r2SCAN meta-GGA predicts that MgIr2/Si(110) has an interface energy E_int of -0.77 J m-2. r2SCAN meta-GGA gives ScB12/α-Ga2O3(11-20) an interface energy E_int of -2.09 J m-2. r2SCAN meta-GGA predicts that MgIn/6H-SiC(000-1) has an interface energy E_int of 1.39 J m-2. r2SCAN meta-GGA predicts that Y3Si5/GaP(100) has an interface energy E_int of 0.26 J m-2.